At the SOGGA level, the (100) trirutile WV₂O₆ surface (9.3-Å-thick slab) shows a net magnetization of 0.34 μ_B/atom. At the HSEsol level, Ta4Mn6NiAu in P-3m1 shows a cell volume per atom of 13.0 Å^3/atom.